Computed values

Compound  Space group  Functional  Remark  Formation energy from the elements [eV per atom]  observed
tetragonal Ru8Ir  I4/mmm, no. 139  PBEsol  -  0.07  -
KIrS2  P-3m1  PBEsol  -  -0.75  -
Cu5Si  C2/m  OFR2  doubtful: it includes the strain energy of another functional's geometry  -0.04  -
W5Ge  Cmmm  r2SCAN  -  0.22  -
monoclinic Ga2Y3SiGe  Cm, no. 8  r²SCAN+SOC  -  -0.82  -
orthorhombic AlZnHf2  Amm2, no. 38  LDA  -  -0.30  -
orthorhombic NiTiO3 (nickel titanate)  Pnma, no. 62  PBEsol  -  -2.04  NiTiO3 (trigonal): formation enthalpy -1202.1 kJ/mol (298 K)
monoclinic CuSnBaSe3  P2_1/m, no. 11  PET-OMat-S (machine-learned potential)  -  -0.86  -
Ga2SnSi3O11  P1  MACE-MPA-0+D3(BJ) (machine-learned potential)  -  -2.41  -
triclinic SnPb2Si3C6  P1, no. 1  PBEsol+D3(BJ)  doubtful: it includes the strain energy of another functional's geometry  0.79  -
monoclinic Cu5Ni2Co  C2/m, no. 12  MACE-MPA-0 (machine-learned potential)  -  0.06  -
Pt7NiGe4  C2/m  optPBE-vdW  -  -0.27  -
trigonal Mn2GeBr6  P-31m, no. 162  vdW-DF-C09  doubtful: it includes the strain energy of another functional's geometry  -1.17  -
Mn5Tl2Al  I4/mmm  r²SCAN-L  not the ground state; doubtful: it includes the strain energy of another functional's geometry  0.29  -
monoclinic Mo2HfS8  C2/m, no. 12  HSE06  doubtful: it includes the strain energy of another functional's geometry  -0.46  -
orthorhombic HfAgScSe4  Imma, no. 74  optB88-vdW  doubtful: it includes the strain energy of another functional's geometry  -1.24  -
YSc2Ga2N5  I4/mmm  PBEsol  -  -1.14  -
orthorhombic Cu5Ta3  Cmmm, no. 65  PBEsol  -  0.20  -
tetragonal CuUAs2  P4/nmm, no. 129  r2SCAN  -  -0.68  -
tetragonal Ni2YGe2  I4/mmm, no. 139  PET-OMat-S (machine-learned potential)  -  -0.69  -
hexagonal Co3ReHf2  P6_3/mmc, no. 194  LDA  -  -0.46  -
tetragonal CdMgCs2P2  P-4m2, no. 115  PBEsol  -  -0.52  -
orthorhombic Pb3O4 (red lead)  Pbam, no. 55  PBEsol  -  -1.08  Pb3O4 (P42/mbc): formation enthalpy -718.4 kJ/mol (298.15 K)
orthorhombic GaAl  Cmcm, no. 63  PBEsol  -  0.12  -
monoclinic NiCs4O4  C2/m, no. 12  SCAN+rVV10  doubtful: it includes the strain energy of another functional's geometry  -1.30  -
tetragonal ZrHfGeO6  I4mm, no. 107  PBEsol  -  -2.69  -
WGa8  I4/mmm  HSE06  -  0.19  -
In2SnF4  I4/mmm  rev-vdW-DF2  -  -2.01  -
monoclinic WSTe  P2/m, no. 10  rVV10  -  -0.22  -
CuAgAl2Te4  P1  PBEsol  -  -0.24  -
cubic Rh3Ir  Pm-3m, no. 221  r2SCAN  -  -0.01  -
tetragonal GaKTe2  I-42d, no. 122  AM05  -  -0.64  -